DFT results

[DD-PBE0 on HSE06 geometries] corundum (alumina), silicon-on-aluminum substitution next to a carbon-on-oxygen substitution, charge 0, spin 1/2, about C1 symmetry, nucleus: O with 3 Al at 1.88 to 1.98 Å and 1 Si at 1.92 Å, 2.66 Å from the atom with the most spin: isotropic ¹⁷O hyperfine coupling a = -11.0 MHz, axial ¹⁷O hyperfine coupling b (A∥ = a + 2b) = -3.87 MHz, quadrupole coupling eQVzz/h of ¹⁷O = 3.09 MHz, net spin on the atom (in its Voronoi cell) = 0.023 electrons
[r²SCAN on HSE06 geometries] HfSiO4 (I41/amd), Al on Si's site next to N on O's site, charge +3, spin 1/2, about C1 symmetry, nucleus: O with 1 N at 1.16 Å and 2 Hf at 2.41 to 2.64 Å, 1.16 Å from the atom with the most spin (remark: in a test radical the isotropic part was over 25% off the all-electron value): isotropic ¹⁷O hyperfine coupling a = -20.1 MHz, axial ¹⁷O hyperfine coupling b (A∥ = a + 2b) = -43.6 MHz
[DD-PBE0 on HSE06 geometries] monoclinic HfO2 (P21/c), C on O's site next to Y on Hf's site, charge 0, spin 1/2, on the O site with 3 Hf at a mean 2.08 Å, about C1 symmetry, nucleus: O with 3 Hf at 2.04 to 2.13 Å, 2.71 Å from the atom with the most spin: isotropic ¹⁷O hyperfine coupling a = -9.29 MHz, axial ¹⁷O hyperfine coupling b (A∥ = a + 2b) = -4.33 MHz, net spin on the atom (in its Voronoi cell) = 0.033 electrons
[PBEsol on HSE06 geometries] bixbyite In2O3 (Ia-3), Mg on In's site next to N on O's site, charge +1, spin 1/2, on the In site with 6 O at a mean 2.19 Å, about C1 symmetry, nucleus: O with 4 In at 2.14 to 2.24 Å, 2.72 Å from the atom with the most spin: isotropic ¹⁷O hyperfine coupling a = -14.6 MHz, axial ¹⁷O hyperfine coupling b (A∥ = a + 2b) = -7.39 MHz, quadrupole coupling eQVzz/h of ¹⁷O = 1.73 MHz, net spin on the atom (in its Voronoi cell) = 0.045 electrons
[HSE06] monoclinic zirconia (P2_1/c), titanium-on-zirconium substitution next to a calcium-on-zirconium substitution, charge -1, spin 1/2, about C1 symmetry, nucleus: O with 3 Zr at 2.06 to 2.15 Å, 2.74 Å from the atom with the most spin (remark: this charge is never the stable one): isotropic ¹⁷O hyperfine coupling a = -4.04 MHz, axial ¹⁷O hyperfine coupling b (A∥ = a + 2b) = -3.51 MHz, quadrupole coupling eQVzz/h of ¹⁷O = -0.60 MHz, field-gradient asymmetry η = 0.74, net spin on the atom (in its Voronoi cell) = 0.019 electrons, net s spin on the atom (in its PAW sphere) = 0.001 electrons
[PBEsol on HSE06 geometries] ordered Hf0.5Zr0.5O2 (Pc), tungsten-on-hafnium substitution next to a magnesium-on-hafnium substitution, polar orthorhombic phase, Hf and Zr in alternate (001) planes, charge -2, spin 1, about C1 symmetry, nucleus: O with 1 W at 2.02 Å and 2 Zr at 2.06 to 2.16 Å, 2.02 Å from the atom with the most spin: isotropic ¹⁷O hyperfine coupling a = 1.59 MHz, axial ¹⁷O hyperfine coupling b (A∥ = a + 2b) = 2.57 MHz, quadrupole coupling eQVzz/h of ¹⁷O = -2.48 MHz, net spin on the atom (in its Voronoi cell) = 0.071 electrons
[PBEsol on HSE06 geometries] C-type yttrium oxide, vacancy on the yttrium sublattice next to a germanium-on-yttrium substitution, charge -1, spin 1/2, on the Y site with 6 O at a mean 2.28 Å and the Y site with 6 O at a mean 2.28 Å, about C1 symmetry, nucleus: O with 1 Ge at 1.81 Å and 3 Y at 2.42 to 2.50 Å, 2.89 Å from the atom with the most spin (remark: this charge is never the stable one): isotropic ¹⁷O hyperfine coupling a = -0.65 MHz, axial ¹⁷O hyperfine coupling b (A∥ = a + 2b) = -4.65 MHz, quadrupole coupling eQVzz/h of ¹⁷O = -4.86 MHz, net spin on the atom (in its Voronoi cell) = 0.026 electrons
[HSE06] A-type lanthanum oxide, zirconium-on-lanthanum substitution next to an aluminum-on-lanthanum substitution, charge 0, spin 1/2, about Cs symmetry, nucleus: O with 1 Al at 1.78 Å, 1 Zr at 2.34 Å and 2 La at 2.51 Å, 2.34 Å from the atom with the most spin (remark: this charge is never the stable one): isotropic ¹⁷O hyperfine coupling a = -13.3 MHz, axial ¹⁷O hyperfine coupling b (A∥ = a + 2b) = -2.49 MHz, quadrupole coupling eQVzz/h of ¹⁷O = -1.52 MHz, field-gradient asymmetry η = 0.27, net spin on the atom (in its Voronoi cell) = 0.052 electrons, net s spin on the atom (in its PAW sphere) = 0.001 electrons
[PBEsol on HSE06 geometries] beta-Ga2O3 (C2/m), Fe on Ga's site next to Si on Ga's site, charge +1, spin 5/2, on the Ga site with 4 O at a mean 1.84 Å and the Ga site with 6 O at a mean 2.00 Å, about Cs symmetry, nucleus: O with 2 Ga at 1.84 Å and 1 Fe at 1.96 Å, 1.96 Å from the atom with the most spin: isotropic ¹⁷O hyperfine coupling a = -17.3 MHz, axial ¹⁷O hyperfine coupling b (A∥ = a + 2b) = -1.51 MHz, quadrupole coupling eQVzz/h of ¹⁷O = 5.35 MHz, net spin on the atom (in its Voronoi cell) = 0.154 electrons
[PBEsol on HSE06 geometries] α-quartz silica (P3_221), sulfur-on-oxygen substitution next to a gallium-on-silicon substitution, charge 0, spin 1/2, about C1 symmetry, nucleus: O with 2 Si at 1.61 to 1.62 Å, 3.07 Å from the atom with the most spin: isotropic ¹⁷O hyperfine coupling a = -3.17 MHz, axial ¹⁷O hyperfine coupling b (A∥ = a + 2b) = -2.02 MHz, quadrupole coupling eQVzz/h of ¹⁷O = -5.23 MHz, net spin on the atom (in its Voronoi cell) = 0.013 electrons